DFT results

## monoclinic (P21/c) Hf₀.₅Zr₀.₅O₂ where Y and Ti occupy 12.5% and 6.25% of the cation sites and compensating vacancies occupy 3.12% of the O sites, stress-free, one quasi-random Hf13Zr13Y4Ti2O62 cell
HSE06 on r²SCAN+rVV10 geometries results
remark: not checked against measurements
HOMO offset relative to the polar orthorhombic Pca2_1 phase, with levels aligned at the anions: -0.01 eV
conduction-band offset relative to the polar Pca21 phase (anion-aligned): 0.00 eV

## Mg at the bcc Mo Σ9 (221)[11̄0] symmetric tilt GB, one solute atom per 0.89 nm²
GGA-PBEsol results
remark: only its sign in r2SCAN was checked against measurements
Δ(2γ_int) per solute atom in the Rice-Wang model, solute in the as-cleaved position (negative = embrittling): -0.62 eV

## CH₃CH₂CH₂CH₃* → CH₃CH₂CH₂CH₂* + H* on the Al-terminated RuAl(100) surface
optB88-vdW//rev-vdW-DF2 results
remark: not checked against measurements
reaction energy E_rxn, non-interacting separate adsorbates: 0.01 eV

## anatase TiO₂ co-doped with 2 Ga substituting for Ti and 2 interstitial H per 8 formula units, lowest arrangement found, stress-free, space group P21, the ideal anatase cell's axes a ≤ b
PBEsol on r²SCAN+rVV10 geometries results
remark: not checked against measurements
mean Z*aa(Ti): 6.57 e
average Born effective charge of Ti along the b axis: 6.57 e
average dynamical effective charge of titanium in the c direction: 4.77 e
mean Z*aa(Ga): 3.11 e
average Born effective charge of Ga along the b axis: 3.11 e
average dynamical effective charge of gallium in the c direction: 4.23 e